Al$_6$As$_2$P$_3$Sb (space group No. 8), neutral antimony on the aluminum site (site 2 of 6), calculated in a cell of 72 atoms; DFT-PBEsol; computed maximum gap around the Fermi energy: 0.221 eV; computed electronic gap between occupied and empty levels: 0.221 eV
Mn$_2$O$_7$PV (space group No. 8), aluminum substitutional on manganese, 1 out of 8; DFT-r2SCAN; computed maximum gap around the Fermi energy: 0.553 eV; computed electronic gap between occupied and empty levels: 0.247 eV
Mg12PSe11 (space group R3m); r2SCAN+rVV10; computed maximum gap around the Fermi energy: 2.630 eV; computed electronic gap between occupied and empty levels: 0.000 eV
O$_7$Si$_2$Y$_2$ (space group No. 11), cadmium substitutional on yttrium, 1 out of 8; GAM; computed maximum gap around the Fermi energy: 4.821 eV; computed electronic gap between occupied and empty levels: 0.000 eV